Calculated properties

elementary step SiH<sub>2</sub>Cl<sub>2</sub>* → SiHCl<sub>2</sub>* + H* on the Cl-precovered (6.3 per nm²) Si-terminated PtSi(011) surface, axes b < a < c, 1.58 nm² of surface per periodic cell | RPBE//rev-vdW-DF2 (remark: the surface itself rearranges) | E<sub>TS</sub> − E(separately adsorbed products) 0.63 eV | transition-state level on the energy profile, with the gas-phase reactant as zero 2.01 eV
Si<sub>3</sub>H<sub>8</sub>* → SiH<sub>3</sub>SiH<sub>2</sub>SiH<sub>2</sub>* + H* on the Si-terminated NbSi<sub>2</sub>(10-12) surface with 7.8 CH<sub>3</sub>/nm² preadsorbed, 1.53 nm² of surface per periodic cell | optB88-vdW//rev-vdW-DF2 (remark: the same calculation in rev-vdW-DF2 missed its lab check on clean surfaces' barriers; the surface itself rearranges; an adsorbed state may be short-lived; may include a further rebuilding of the surface; getting through the layer probably has a higher barrier) | E<sub>TS</sub> − E(separately adsorbed products) 0.39 eV
formation of HCO* and OH* from HCOOH* on iridium (211) precovered with CO at an areal density of 9.1 × 10¹⁴ cm⁻², 1.09 nm² of surface per periodic cell | RPBE//rev-vdW-DF2 | E<sub>TS</sub> − E(separately adsorbed products) 0.63 eV | transition-state level on the energy profile, with the gas-phase reactant as zero 2.04 eV | ΔΔE_TS (covered − clean, each vs. gas phase) 1.81 eV
decomposition of Si<sub>3</sub>H<sub>8</sub>* to SiH<sub>3</sub>SiHSiH<sub>3</sub>* + H* over silicon-terminated Mo<sub>3</sub>Si(110) with preadsorbed fluorine (14.8 atoms/nm²), 1.35 nm² of surface per periodic cell | optB88-vdW//rev-vdW-DF2 (remark: the same calculation in rev-vdW-DF2 missed its lab check on clean surfaces' barriers; the surface itself rearranges; the layer rearranges into a lower form than its reference; counts from the reactant's rearranged layer; may include a further rebuilding of the surface) | E<sub>TS</sub> − E(separately adsorbed products) 0.97 eV